First-principles data

Calculations on a surface Rh atom (bonded to 9 Rh, and to Cl of the adsorbate; level with the adsorbate-free surface's top heavy atom; one of 3 alike) beside adsorbed atomic Cl on pristine Rh(111) (coverage = 1.01/nm2) with PBEsol ΔSCF on r²SCAN+rVV10 geometries yield a Rh 3d5/2 core-electron binding energy (CEBE) from E_F on a scale anchored to one measured line of 306.89 eV and a Rh 3d5/2 binding energy shift relative to the substrate peak of -0.33 eV.